First-principles data

* Si: the Si(001) surface with 1 C, 2 Cl and 1 Si added, structure c6874c: PBEsol E − E_initial -0.45 eV